First-principles data

crystal; space group; case; functional; remark; surface energy per unit area [J m⁻²]
Pb3S2Se (100); P21/m, monoclinic; 14.6-Å-thick slab; DFT-PBEsol; -; 0.46
MoSi3C4 (010); Cm, monoclinic; 4.6-Å-thick slab; DFT (LDA); doubtful: it includes the strain energy of another functional's geometry; 2.48